Within LDA, rutile cobalt difluoride (+1.6% biaxial strain parallel to (001)) (remark: without LO-TO splitting) is found to have a highest optical phonon frequency at Γ of 475 cm-1.